{"formula": "W2MoSe2S4 (0001) surface", "sg": "P-6m2, hexagonal", "case": "terminated by S over W, S and Se", "xc": "r2SCAN+rVV10", "cleavage energy [meV/Å^2]": 15.7, "directionally averaged tensile surface stress [N/m]": 0.0}
{"formula": "2H-TaSe2 (0001) surface", "case": "terminated by Se over Ta", "xc": "r2SCAN+rVV10", "cleavage energy [meV/Å^2]": 23.0, "directionally averaged tensile surface stress [N/m]": 0.0}
{"formula": "RuOF2", "sg": "Immm", "case": "(001) surface, ending in F over RuO", "xc": "r2SCAN+rVV10", "cleavage energy [meV/Å^2]": 24.8, "directionally averaged tensile surface stress [N/m]": 0.0}
{"formula": "SbTe (0001) surface", "sg": "P-3m1, trigonal", "case": "terminated by Te over Sb, Te, Sb, Te and Sb", "xc": "r2SCAN+rVV10", "cleavage energy [meV/Å^2]": 20.5, "directionally averaged tensile surface stress [N/m]": 0.2}
{"formula": "GeAsSe (001) surface", "sg": "Pnna, orthorhombic", "case": "terminated by 2 Se over 2 As", "xc": "r2SCAN+rVV10", "cleavage energy [meV/Å^2]": 19.5, "directionally averaged tensile surface stress [N/m]": 0.1}
{"formula": "ordered GeSe0.75S0.25 (001) surface", "sg": "P-1, triclinic", "case": "terminated by Ge over Ge and 2 Se", "xc": "r2SCAN+rVV10", "cleavage energy [meV/Å^2]": 31.4, "directionally averaged tensile surface stress [N/m]": 0.0}
{"formula": "Mg(NO3)2·2H2O (100) surface", "sg": "P2_1/c, monoclinic", "case": "terminated by O over H", "xc": "r2SCAN+rVV10", "cleavage energy [meV/Å^2]": 30.8, "directionally averaged tensile surface stress [N/m]": -0.4}
{"formula": "NiC6N2H4Br2 (010) surface", "sg": "Pmc2_1, orthorhombic", "case": "terminated by H (out of HBr) over C (out of 3 C), H, H, 2 C (out of 3 C), Br (out of HBr) and CN", "xc": "r2SCAN+rVV10", "cleavage energy [meV/Å^2]": 21.9, "energy separation of unfilled surface states below the conduction-band bottom [eV]": 0.57, "directionally averaged tensile surface stress [N/m]": -0.1}
{"formula": "B2S2O9", "sg": "C2", "case": "(001) surface, ending in O over SO", "xc": "r2SCAN+rVV10", "cleavage energy [meV/Å^2]": 15.6, "directionally averaged tensile surface stress [N/m]": 0.2}
{"formula": "ordered GaSe0.5S0.5 (0001) surface", "sg": "P-3m1, trigonal", "case": "terminated by Se over Ga", "xc": "r2SCAN+rVV10", "cleavage energy [meV/Å^2]": 16.5, "directionally averaged tensile surface stress [N/m]": 0.0}
{"formula": "KC6O3NH2Cl2", "sg": "P-1", "case": "(001) surface, ending in Cl over H", "xc": "r2SCAN+rVV10", "cleavage energy [meV/Å^2]": 12.8, "directionally averaged tensile surface stress [N/m]": 0.0}
{"formula": "manganese chromium selenide MnCr2Se6", "sg": "C2/m, monoclinic", "case": "(20-1) surface, terminated by 3 Se over MnCr2", "xc": "r2SCAN+rVV10", "cleavage energy [meV/Å^2]": 30.8, "directionally averaged tensile surface stress [N/m]": 0.7}
{"formula": "zinc indium fluoride ZnInF3", "sg": "Cmcm, orthorhombic", "case": "(010) surface, terminated by In over 2 F", "xc": "r2SCAN+rVV10", "cleavage energy [meV/Å^2]": 28.0, "directionally averaged tensile surface stress [N/m]": -0.1}
{"formula": "manganese titanium sulfide MnTi2S6", "sg": "P-3m1, trigonal", "case": "(0001) surface, terminated by S over Ti, S, S and Mn", "xc": "r2SCAN+rVV10", "cleavage energy [meV/Å^2]": 23.3, "directionally averaged tensile surface stress [N/m]": 0.0}
{"formula": "TeO3", "sg": "C2/m", "case": "(001) surface, ending in 3 O over 2 Te", "xc": "r2SCAN+rVV10", "cleavage energy [meV/Å^2]": 18.4, "directionally averaged tensile surface stress [N/m]": 0.1}
{"formula": "NdTe2Se (010) surface", "sg": "Cmcm, orthorhombic", "case": "terminated by 2 Te over Nd", "xc": "r2SCAN+rVV10", "cleavage energy [meV/Å^2]": 23.7, "directionally averaged tensile surface stress [N/m]": 0.0}
{"formula": "tin oxide SnO", "sg": "Cmce, orthorhombic", "case": "(001) surface, terminated by Sn over O", "xc": "r2SCAN+rVV10", "cleavage energy [meV/Å^2]": 26.1, "directionally averaged tensile surface stress [N/m]": 0.0}
{"formula": "ZnAs2O4", "sg": "P21/c", "case": "(001) surface, ending in O over As2O", "xc": "r2SCAN+rVV10", "cleavage energy [meV/Å^2]": 23.3, "directionally averaged tensile surface stress [N/m]": -0.1}
{"formula": "Co(C4H6N8)(N3)2 (01-1) surface", "sg": "P-1, triclinic", "case": "terminated by HN3 over CHN3", "xc": "r2SCAN+rVV10", "cleavage energy [meV/Å^2]": 24.3, "energy of filled surface states above the top of the valence band [eV]": 0.28, "directionally averaged tensile surface stress [N/m]": 0.1}
{"formula": "MgAu2F8", "sg": "C2/m", "case": "(001) surface, ending in AuF4 over Mg", "xc": "r2SCAN+rVV10", "cleavage energy [meV/Å^2]": 24.8, "directionally averaged tensile surface stress [N/m]": -0.2}
{"formula": "Sn2TeSe6 (20-1) surface", "sg": "C2/m, monoclinic", "case": "terminated by 3 Se over Sn2Te", "xc": "r2SCAN+rVV10", "cleavage energy [meV/Å^2]": 18.7, "directionally averaged tensile surface stress [N/m]": 0.1}
{"formula": "vanadium selenide V2Se3", "sg": "C2/m, monoclinic", "case": "(20-1) surface, terminated by Se over Se and Se", "xc": "r2SCAN+rVV10", "cleavage energy [meV/Å^2]": 22.4, "directionally averaged tensile surface stress [N/m]": 0.0}
{"formula": "Sr2RuRhSi2", "sg": "P-4m2", "case": "(001) surface, ending in Sr over Si", "xc": "r²SCAN", "cleavage energy [meV/Å^2]": 34.3, "directionally averaged tensile surface stress [N/m]": 0.3}
{"formula": "tungsten molybdenum oxide WMo2O8", "sg": "P-3m1, trigonal", "case": "(0001) surface, terminated by O over Mo", "xc": "r2SCAN+rVV10", "cleavage energy [meV/Å^2]": 37.7, "directionally averaged tensile surface stress [N/m]": -0.3}
{"formula": "Ta3SiTe6 (010) surface", "sg": "Pnma, orthorhombic", "case": "terminated by 3 Te over Ta3Si", "xc": "r2SCAN+rVV10", "cleavage energy [meV/Å^2]": 23.9, "directionally averaged tensile surface stress [N/m]": 0.0}
{"formula": "1T-SiTe2", "sg": "P-3m1", "case": "(0001) surface, ending in Te over Si", "xc": "r2SCAN+rVV10", "cleavage energy [meV/Å^2]": 19.4, "directionally averaged tensile surface stress [N/m]": 0.1}
{"formula": "C12H22CaO14", "sg": "C2", "case": "(001) surface, ending in H over O", "xc": "r2SCAN+rVV10", "cleavage energy [meV/Å^2]": 20.6, "directionally averaged tensile surface stress [N/m]": -0.1}
{"formula": "zirconium sulfide ZrS3", "sg": "Cmcm, orthorhombic", "case": "(010) surface, terminated by 2 S over Zr", "xc": "r2SCAN+rVV10", "cleavage energy [meV/Å^2]": 18.0, "directionally averaged tensile surface stress [N/m]": -0.1}
{"formula": "MnPS3", "sg": "C2/m", "case": "(001) surface, ending in 3 S over P", "xc": "r2SCAN+rVV10", "cleavage energy [meV/Å^2]": 17.6, "directionally averaged tensile surface stress [N/m]": 0.0}
{"formula": "TiP2O6F2 (0001) surface", "sg": "P-3m1, trigonal", "case": "terminated by F over P", "xc": "r2SCAN+rVV10", "cleavage energy [meV/Å^2]": 18.9, "directionally averaged tensile surface stress [N/m]": 0.2}
{"formula": "SnGeS3 (100) surface", "sg": "P2_1/c, monoclinic", "case": "terminated by S over Ge", "xc": "r2SCAN+rVV10", "cleavage energy [meV/Å^2]": 21.3, "directionally averaged tensile surface stress [N/m]": 0.1}
{"formula": "PtP2S6", "sg": "C2", "case": "(001) surface, ending in 3 S over P", "xc": "r2SCAN+rVV10", "cleavage energy [meV/Å^2]": 18.5, "directionally averaged tensile surface stress [N/m]": 0.0}